First-principles data

Formula & Symmetry & Functional & Result \\
\hline
CoMo2Sb2O10 & C2/c & r2SCAN+U & calculated gap slope with log volume 0.52 eV; log moment slope with log volume -0.01 \\
triclinic AgSO$_4$·H$_2$O & P$\bar{1}$, No. 2 & r2SCAN meta-GGA & calculated gap slope with log volume 0.39 eV; calculated least direct gap slope with log volume 0.84 eV; log moment slope with log volume -0.03 \\
Tl2C2O4 & P21/c & r2SCAN meta-GGA & calculated gap slope with log volume 2.90 eV; calculated least direct gap slope with log volume 1.70 eV \\
monoclinic BiNF$_3$ & C2/c, No. 15 & r2SCAN meta-GGA & calculated gap slope with log volume 2.15 eV; calculated least direct gap slope with log volume 2.63 eV \\